Simulation summary

- ordered ScIn$_{0.5}$Ga$_{0.5}$O$_{3}$ [R3, No. 146]: PBEsol energy of mixing from ScInO3 and ScGaO3 in the R32 structure -2.463 meV/atom